Calculated properties

- Ge0.90625Sn0.09375/Zn0.5Cd0.5S0.25Se0.75 on In0.6875Al0.3125P(110): HSE06 with spin–orbit coupling (remark: this method failed a lab check: barrier for electrons) electron barrier from the first layer into the second -0.012 eV
- 1L BiOCl/NbSe<sub>2</sub>: r2SCAN+rVV10 unrelaxed work of separation 0.230 J/m², spacing 3.284 Å, work function of the contact 5.766 eV, change of vacuum level on adding the sheet -0.047 eV
- P-3m1 NiTe2(0001) on P-3c1 Mg4Ta2O9(0001): r2SCAN+rVV10 shortest distance across 2.98 Å, interface dipole 0.16 eV
- baddeleyite-type HfO<sub>2</sub>(−111) with an Au(111) overlayer: r2SCAN+rVV10 (remark: this method failed a lab check: a work of adhesion's change between two substrates) work of separation 0.77 J/m², work of adhesion (at most twice the metal's surface energy) 0.77 J/m², contact angle 112 degrees
- ScAu on an O-terminated diamond(110) substrate: r2SCAN with HSE06 band edges (remark: this method failed its lab check) electron barrier 4.28 eV, hole barrier 1.02 eV
- tetragonal VNi<sub>3</sub>(112) deposited on triclinic Te<sub>3</sub>SeO<sub>8</sub>(001): r2SCAN+rVV10 shortest distance across 1.74 Å, interface dipole 0.29 eV
- In<sub>0.1875</sub>Al<sub>0.0625</sub>Ga<sub>0.75</sub>N/GaN heterostructure, strained to GaN (10−10): HSE06 with spin–orbit coupling electron barrier from the first layer into the second 0.389 eV, calculated first layer's gap 2.707 eV, calculated second layer's gap 3.222 eV
- P-4m2 InGaAs2(001) [zincblende (100)] on I-42d ZnSnP2(100), fit 2: HSE06 (remark: not checked against measurements) valence offset (film less substrate) 0.36 eV, conduction offset (film less substrate) -0.77 eV
- crystalline WAlC<sub>2</sub>/a-HfO<sub>2</sub>, with 2 O/nm² at the interface: r2SCAN (remark: a learned potential made the glass; this method failed its lab check) effective work function 3.940 eV
- Fd-3m PrPt2(110) on P4/mmm MnIr(112): r2SCAN+rVV10 work of separation 4.20 J/m², shortest distance across 2.67 Å, contact potential -1.08 eV
- a-Y<sub>0.6</sub>Nb<sub>0.4</sub>O<sub>1.16</sub>N<sub>0.5</sub> in contact with GaN: dielectric-dependent PBE0 (remark: a learned potential made the glass) calculated insulator gap 4.058 eV
- S_N at the Al<sub>0.25</sub>Ga<sub>0.75</sub>N/GaN(0001) interface, sheet concentration of 2.85×10¹⁴ atoms/cm²: HSE06 segregation energy (from the interior of GaN) -0.03 eV, segregation energy (from the interior of Al0.25Ga0.75N) -0.12 eV, partition energy (inside Al0.25Ga0.75N less inside GaN) 0.10 eV
- cubic YH<sub>2</sub>(111) deposited on monoclinic Ba<sub>3</sub>P<sub>14</sub>(10-1): r2SCAN+rVV10 shortest distance across 2.64 Å, interface dipole -0.36 eV
- ScNi<sub>2</sub> on a F-terminated diamond(001) substrate: r2SCAN interface energy -2.24 J/m²
- P-6m2 NbN(10-10) on I-4 Cu2ZnSnSe4(100): r2SCAN+rVV10 with HSE06 band edges (remark: this method failed a lab check: a barrier's change between two metals on one substrate) electron barrier 0.07 eV, hole barrier 0.69 eV
- tetragonal HfO<sub>2</sub>(101)/trigonal Ge<sub>2</sub>As<sub>2</sub>Te<sub>5</sub>(0001): r2SCAN+rVV10 with HSE06 band edges valence offset (film less substrate) -2.94 eV, conduction offset (film less substrate) 2.91 eV
- monoclinic YTaO<sub>4</sub>(010) deposited on monoclinic In<sub>2</sub>Ge<sub>2</sub>O<sub>7</sub>(110): r2SCAN+rVV10 work of separation 2.16 J/m², shortest distance across 2.14 Å, interface dipole -0.20 eV
- crystalline NbPd/a-HfO<sub>2</sub>: r2SCAN with HSE06 band edges (remark: a learned potential made the glass; doubtful) hole barrier 3.763 eV
- Sc3Pb on amorphous HfO2: r2SCAN (remark: a learned potential made the glass) work function of the parted electrode 3.091 eV, unrelaxed work of separation 3.676 J/m²
- WN on a c-BN(110) substrate: r2SCAN interface energy 2.03 J/m²
- Sb(0001) on CeO2(111) (fluorite structure): r2SCAN+rVV10 with HSE06 band edges electron barrier 0.93 eV
- Si in place of Ga or In at the interface of In0.5Ga0.5P on GaAs(001), 1.56×10¹⁴ per cm²: r2SCAN energy relative to the main interface site (in place of Ga, in the interior of GaAs) 0.14 eV, energy relative to the main interface site (in place of Ga, in the eighth atomic layer of GaAs) 0.13 eV, energy relative to the main interface site (in place of Ga, in the fourth atomic layer of GaAs) 0.16 eV, energy relative to the main interface site (in place of Ga, in the second atomic layer of GaAs) 0.14 eV, energy relative to the main interface site (in place of Ga, in the first atomic layer of In0.5Ga0.5P) 0.11 eV, energy relative to the main interface site (in place of In, in the first atomic layer of In0.5Ga0.5P) 0.00 eV
- Ti<sub>3</sub>AlC<sub>2</sub> on an AlN(0001) substrate: r2SCAN with HSE06 band edges (remark: this method failed its lab check) electron barrier 3.17 eV, hole barrier 2.43 eV
- Pnma Sb2S3(100) on I-4 Cu2ZnSnSe4(100): r2SCAN+rVV10 with HSE06 band edges valence offset (film less substrate) -0.75 eV, conduction offset (film less substrate) 0.28 eV